First-principles data

A free-standing 0.78 nm diameter [001] nanowire of Si$_2$Ti [No. 63] (12 atoms/cell, cell formula Ti$_4$Si$_8$, 300 K, I ∥ wire axis) was studied in RPBE on rescaled r2SCAN geometries (remark: not checked against measurements), where its ballistic-limit conductance (chemical potential shift Δμ = -0.2 eV) equals 3.64 G₀, its ballistic-limit conductance (chemical potential shift Δμ = -0.1 eV) equals 3.37 G₀, its ballistic-limit conductance (chemical potential shift Δμ = +0.1 eV) equals 2.56 G₀ and its ballistic-limit conductance (chemical potential shift Δμ = +0.2 eV) equals 3.17 G₀.
Within RPBE on rescaled r2SCAN geometries, a free-standing 0.62 nm diameter [111] nanowire of NZr [No. 225] (20 atoms/cell, cell formula Zr$_{10}$N$_{10}$, 300 K, I ∥ wire axis) (remark: not checked against measurements; gapped, so only thermal carriers conduct and the value is very unsure) is found to have a Sharvin conductance of 0.185 G₀, a Sharvin conductance per unit area of 0.0466 ×10¹⁵ S/m², a (G$_{bal}$/A)/(G$_{bal}$/A)_bulk of 0.0407 and a percentage of ballistic conductance carried by majority-spin electrons of 89 %.
A free-standing 0.75 nm diameter [100] nanowire of Al$_3$Os$_2$ [No. 139] (10 atoms/cell, cell formula Al$_6$Os$_4$, 300 K, I ∥ wire axis) was studied in RPBE on rescaled r2SCAN geometries (remark: not checked against measurements; functionals differ widely on its moments), where its Sharvin conductance equals 4.93 G₀, its Sharvin conductance per unit area equals 0.847 ×10¹⁵ S/m², its (G$_{bal}$/A)/(G$_{bal}$/A)_bulk equals 1.58, its σ/σ$_{bulk}$ (same constant τ) equals 0.981 and its ballistic conductance fraction max(G↑, G↓)/(G↑ + G↓) equals 50 %.
Within PBEsol on rescaled r2SCAN geometries, a free-standing 0.58 nm diameter [001] nanowire of HfSi$_2$ [No. 63] (6 atoms/cell, cell formula Hf$_2$Si$_4$, 300 K, I ∥ wire axis) (remark: not checked against measurements) is found to have a ballistic-limit conductance (chemical potential shift Δμ = -0.2 eV) of 4.05 G₀, a ballistic-limit conductance (chemical potential shift Δμ = -0.1 eV) of 4.96 G₀, a ballistic-limit conductance (chemical potential shift Δμ = +0.1 eV) of 5.01 G₀ and a ballistic-limit conductance (chemical potential shift Δμ = +0.2 eV) of 5.14 G₀.
Within PBEsol on rescaled r2SCAN geometries, a free-standing 1.51 nm diameter [001] nanowire of NiSi [No. 62] (84 atoms/cell, cell formula Ni$_{42}$Si$_{42}$, 300 K, I ∥ wire axis) (remark: not checked against measurements; partly reconstructed from the ideal cut) is found to have a Sharvin conductance of 4.90 G₀, a Sharvin conductance per unit area of 0.213 ×10¹⁵ S/m², a (G$_{bal}$/A)/(G$_{bal}$/A)_bulk of 0.416 and a σ/σ$_{bulk}$ (same constant τ) of 0.104.
A free-standing 1.02 nm diameter [010] nanowire of SiTi [No. 62] (20 atoms/cell, cell formula Ti$_{10}$Si$_{10}$, 300 K, I ∥ wire axis) was studied in PBEsol on rescaled r2SCAN geometries (remark: not checked against measurements), where its ballistic-limit conductance (chemical potential shift Δμ = -0.2 eV) equals 4.63 G₀, its ballistic-limit conductance (chemical potential shift Δμ = -0.1 eV) equals 4.50 G₀, its ballistic-limit conductance (chemical potential shift Δμ = +0.1 eV) equals 3.63 G₀ and its ballistic-limit conductance (chemical potential shift Δμ = +0.2 eV) equals 3.98 G₀.
Within PBEsol + non-self-consistent spin-orbit coupling on rescaled r2SCAN geometries, a free-standing 0.44 nm diameter [0001] nanowire of Pd2Al3 [P-3m1] (5 atoms per repeat, as Al3Pd2, 300 K, current along the wire) (remark: not checked against measurements; very sensitive to the Fermi level) is found to have a Sharvin conductance of 1.25 G₀, a Sharvin conductance per unit area of 0.629 ×10¹⁵ S/m², a (G$_{bal}$/A)/(G$_{bal}$/A)_bulk of 1.40 and a σ/σ$_{bulk}$ (same constant τ) of 1.10.
Within PBEsol + non-self-consistent spin-orbit coupling on rescaled r2SCAN geometries, a free-standing 0.98 nm diameter [100] nanowire of PtSi [No. 62] (28 atoms/cell, cell formula Pt$_{14}$Si$_{14}$, 300 K, I ∥ wire axis) (remark: not checked against measurements; partly reconstructed from the ideal cut) is found to have a Sharvin conductance of 3.06 G₀, a Sharvin conductance per unit area of 0.318 ×10¹⁵ S/m², a (G$_{bal}$/A)/(G$_{bal}$/A)_bulk of 0.706 and a σ/σ$_{bulk}$ (same constant τ) of 0.372.
A free-standing 1.22 nm diameter [0001] nanowire of Al$_3$Cu$_2$ [No. 164] (40 atoms/cell, cell formula Al$_{24}$Cu$_{16}$, 300 K, I ∥ wire axis) was studied in RPBE on rescaled r2SCAN geometries (remark: not checked against measurements), where its Sharvin conductance equals 7.10 G₀, its Sharvin conductance per unit area equals 0.455 ×10¹⁵ S/m², its (G$_{bal}$/A)/(G$_{bal}$/A)_bulk equals 0.741 and its σ/σ$_{bulk}$ (same constant τ) equals 0.351.
A free-standing 0.47 nm diameter [100] nanowire of Al3Zr [I4/mmm] (D023 structure, 4 atoms per repeat, as Al3Zr, 300 K, current along the wire) was studied in PBEsol + non-self-consistent spin-orbit coupling on rescaled r2SCAN geometries (remark: not checked against measurements; functionals differ widely on its moments), where its ballistic-limit conductance (chemical potential shift Δμ = -0.2 eV) equals 3.91 G₀, its ballistic-limit conductance (chemical potential shift Δμ = -0.1 eV) equals 3.12 G₀, its ballistic-limit conductance (chemical potential shift Δμ = +0.1 eV) equals 2.64 G₀ and its ballistic-limit conductance (chemical potential shift Δμ = +0.2 eV) equals 1.82 G₀.
Within PBEsol on rescaled r2SCAN geometries, a free-standing 0.6 nm diameter [110] nanowire of HfN [No. 225] (8 atoms/cell, cell formula Hf$_4$N$_4$, 300 K, I ∥ wire axis) (remark: not checked against measurements) is found to have a ballistic-limit conductance (chemical potential shift Δμ = -0.2 eV) of 1.59 G₀, a ballistic-limit conductance (chemical potential shift Δμ = -0.1 eV) of 1.50 G₀, a ballistic-limit conductance (chemical potential shift Δμ = +0.1 eV) of 1.38 G₀ and a ballistic-limit conductance (chemical potential shift Δμ = +0.2 eV) of 2.73 G₀.
A free-standing 1.02 nm diameter [0001] nanowire of NTa$_2$ [No. 164] (30 atoms/cell, cell formula Ta$_{20}$N$_{10}$, 300 K, I ∥ wire axis) was studied in RPBE on rescaled r2SCAN geometries (remark: not checked against measurements; functionals differ widely on its moments; another spin state competes), where its ballistic-limit conductance (chemical potential shift Δμ = -0.2 eV) equals 3.36 G₀, its ballistic-limit conductance (chemical potential shift Δμ = -0.1 eV) equals 2.90 G₀, its ballistic-limit conductance (chemical potential shift Δμ = +0.1 eV) equals 3.14 G₀ and its ballistic-limit conductance (chemical potential shift Δμ = +0.2 eV) equals 2.70 G₀.
Within PBEsol on rescaled r2SCAN geometries, a free-standing 0.64 nm diameter [110] nanowire of AlSc [No. 221] (8 atoms/cell, cell formula Al$_4$Sc$_4$, 300 K, I ∥ wire axis) (remark: not checked against measurements) is found to have a ballistic-limit conductance (chemical potential shift Δμ = -0.2 eV) of 4.53 G₀, a ballistic-limit conductance (chemical potential shift Δμ = -0.1 eV) of 4.68 G₀, a ballistic-limit conductance (chemical potential shift Δμ = +0.1 eV) of 4.02 G₀ and a ballistic-limit conductance (chemical potential shift Δμ = +0.2 eV) of 3.08 G₀.